formula  space group  system  functional  remark  result
ruthenium metal  P63/mmc, hexagonal  ordered alloy with platinum at a site fraction x = 1/16 on the ruthenium sublattice, neutral Ru15Pt cell of symmetry P-6m2, in tension along [0001], other stresses relaxed  r2SCAN  not checked against measurements; earlier instabilities weren't tested; the pure host has one before its peak  ideal tensile strength (ITS, first local maximum in true stress) 38.6 GPa; engineering strain at the peak of the tensile stress–strain curve 10 %; change in ideal tensile strength relative to the pure host -15.2 %
α-cristobalite SiO2(101) with 4.9 single silanols per nm²  -  band of the Si-O stretch of O bonded to Si and Zr (one mode per cell) at the reacting site before the step Zr-O-H* + HfCl4 → Zr-O-HfCl3* + HCl (earlier: ZrCl4 binds at O-H and loses Cl as HCl, then H2O replaces the grafted group's Cl with OH, releasing HCl (three times)), 1.6 nm² cell  r2SCAN+rVV10  such values missed their lab check in r2SCAN+rVV10  harmonic wavenumber 1039 cm^-1; harmonic wavenumber after deuteration (H → D) 1031 cm^-1
diamond cubic silicon  -  oxygen interstitial complexed with the fluorine interstitial (O_{i}–F_{i}), net spin 1 μB at charge 0 and 0 μB at charge -1, in a metastable form at charge -1  DD-r2SCAN  one charge is never the lowest (negative U); one charge would lose its carrier to a band  acceptor level (0/1−) above Ev 1.20 eV; acceptor level (0/1−) below Ec -0.05 eV
chlorine substituting for oxygen in amorphous InGaZnO4 generated with a cooling rate of 270 K/ps  -  at an O site originally bonded to Ga at 1.90 Å, Ga at 2.04 Å, In at 2.12 Å, In at 2.30 Å  HSE06  a learned potential made the glass; not checked against measurements; one site in one model; includes a lasting rearrangement of the glass  Fermi level, counted upwards from the conduction band minimum, at which the ion takes two electrons and parts into a neutral O vacancy and a distant ion (charge +1) 0.31 eV
intermediate of the gas-phase protolysis MoCp2Cl2 + N2H4 → Mo(NH2NH)Cp2Cl + HCl  -  singlet, whose only reacting bonds are the old H-N and the new Mo-N  r2SCAN-D4//ωB97X-D3(BJ)  not checked against measurements  relative enthalpy ΔH at 298 K (isolated reactants taken as zero) -38.7 kJ/mol
zinc blende gallium(III) arsenide  F-43m, cubic  tellurium–vacancy pair moving on the arsenic sublattice, path: the lowest for long-range travel, charge -2  HSE06  -  diffusion energy barrier 3.18 eV
P21/c ZrO2 with 12.5% of the cations replaced by Ce  -  clamped to the polar phase's (001) plane at +2% biaxial strain, in its own lowest orientation, one quasi-random Zr28Ce4O64 cell  HSE06 on r2SCAN+rVV10 geometries  not checked against measurements  energy referenced to the polar Pca21 film -77.7 meV per formula unit
gas-phase oxidative addition of H2O to Pt(CH3)2(CO)2 to form PtH(CH3)2(OH)(CO)2  -  -  ωB97X-D3(BJ)  -  q_Hirshfeld(Pt) in the first reactant 0.27 e; O–H interatomic distance for the bond undergoing reaction in the second reactant 0.96 Å; Mayer bond index for the O-H bond that reacts in the second reactant 1.00; O Hirshfeld charge (reactant 2) -0.33 e
amorphous mixed oxide of indium, gallium and zinc in the atomic proportions 4:1:1  -  O atom (bonded to 4 In; 3.70 Å from the defect) at interstitial H (charge +1; as a hydroxyl; nearest metals In at 2.6 Å, In at 2.7 Å, In at 2.7 Å, In at 3.0 Å and In at 3.1 Å)  HSE06 on r2SCAN geometries  such values missed their lab check; a learned potential made the glass  ¹⁷O NMR quadrupolar coupling parameter C_Q -3.67 MHz
amorphous mixed oxide of indium, gallium and zinc in the atomic proportions 2:1:3  -  O atom (neighbours Ga at 1.86 Å (which has 4 O), Zn at 1.89 Å (4 O), In at 2.15 Å (6 O)), defect-free, quenched sample 6  LAK ΔSCF on r2SCAN geometries  not checked against measurements; a learned potential made the glass  ΔEB(O 1s) with respect to the pristine-film O average 0.41 eV
Mg_W substitutional defect at the (114) symmetric [1-10]-tilt grain boundary in C11b WSi2  -  substituting for W 1.1 Å from the boundary plane, one solute atom per 0.82 nm²  r2SCAN  not checked against measurements  segregation energy from substitutional solution in the WSi2 bulk (negative when the solute is bound) -1.29 eV
splitting of the silicon model compound SiF3-SiH2SiH3 at the Si-Si bond by the F⁻ anion in water  -  3 further explicit waters, etchant at 1 mol/L, associative path  ωB97M-V/SMD//B3LYP-D4  this method missed its lab check  gas-phase electronic energy component of the Gibbs free energy of activation at 25 °C 87.6 kJ/mol; continuum solvation correction ΔΔG_solv to the free-energy barrier at 25 °C -23.4 kJ/mol; ΔZPE‡ at 25 °C -2.2 kJ/mol; thermal enthalpy correction to ΔG‡ (excluding ZPE) at 25 °C -5.4 kJ/mol; entropic barrier −TΔS‡ at 25 °C 12.0 kJ/mol